Q: What does rev-vdW-DF2 give for the surface reaction RhF<sub>6</sub>(ads) + Al(ads) → RhF<sub>5</sub>(ads) + AlF(ads) on Rh(111) bearing 11.9 preadsorbed Al per nm² (slab cell with a surface area of 1.01 nm²) (remark: the search may have missed a lower arrangement of the layer; the saddle is mainly another motion than the bond's breaking; further bonds break past the saddle)?
A: The Rh–F distance in the transition state, breaking bond is 1.87 Å, the F–Al distance in the transition state, forming bond is 5.81 Å, the ν‡ (magnitude of the imaginary frequency, fixed slab) is 50 cm^-1, the total net Bader charge of the adsorbed species in the TS geometry is -2.32 e and the ZPE correction to E<sub>a</sub>,fwd is -0.02 eV.